Calculated properties

Si4CGe3 (I-42m, No. 121), C-site P (P(C)), substitution level 1/8
functional: r²SCAN
calculated widest gap in the density of states around EF: 0.466 eV
calculated gap between the highest occupied and lowest unoccupied levels: 0.000 eV